Simulation summary

formula & symmetry & system & functional & remark & result \\
\hline
trigonal ordered In0.5Ga0.5Se & P3m1, No. 156 & atomically thin sheet, 2-layer stack & PBE0@PBE & doubtful & ionisation energy 6.10 eV \\
cubic AlAs (110) surface & - & 6.1 Å thick film & r2SCAN & - & specific surface energy 0.92 J/m^2 \\
monoclinic ordered Ga0.375Al0.625Sb & Cm, No. 8 & neutral v_Al (site 3 of 4), 32-atom host supercell & r2SCAN & - & mean outward NN displacement Δr around the defect -0.177 Å; largest host-atom relaxation distance 0.225 Å \\
Ca3H2I4 & I4/mmm & - & PBEsol & - & average volume per atom 37.7 Å³ per atom \\
orthorhombic ordered Mg0.375Zn0.625O & Amm2, No. 38 & neutral v_Zn (site 1 of 3), 32-atom host supercell & LDA & - & net spin magnetization integrated over the cell 1.984 μB; highest spin magnetic moment among all atomic sites 0.282 μB \\
trigonal AgCuInSn (11-20) surface & P3m1, No. 156 & 6.4 Å thick film & revPBE & - & mean density of states in a window of roughly ±0.2 eV centred on EF 0.390 states/eV per atom \\
Cs2F6InNa double perovskite & - & K_Na, substituted fraction x = 1/4 & PBE & - & lattice parameter a 9.168 Å; average distance from the impurity site to the 6 nearest atoms 2.508 Å; lattice volume change on a per-atom basis 3.498 % \\
monoclinic ordered Sn0.5Ge0.5PbSeS & Pm, No. 6 & - & PBEsol & - & avg. distance from Ge to its 6 NNs 2.908 Å; avg. distance from Pb to its 6 NNs 2.958 Å \\
trigonal CaSb2Zn2 & P-3m1, No. 164 & S_Sb, substituted fraction x = 1/12 & vdW-DF-cx & - & mean density of states in a window of roughly ±0.4 eV centred on EF 0.171 states/eV per atom \\
cubic Co2NiS4 & Fd-3m, No. 227 & - & MS2 & doubtful: it includes the strain energy of another functional's geometry & E_form -0.57 eV/atom \\
monoclinic ordered W0.5Mo0.5 & P2_1/m, No. 11 & - & r2SCAN & - & mean density of states in a window of roughly ±0.2 eV centred on EF 0.459 states/eV per atom; mean Fermi speed 7.959 10⁵ m/s \\
cubic Ag2AlSc & Fm-3m, No. 225 & neutral v_Ag, relative to the pure elements, supercell of 32 atoms & PBE & doubtful: it includes the strain energy of another functional's geometry & ΔEf 0.64 eV \\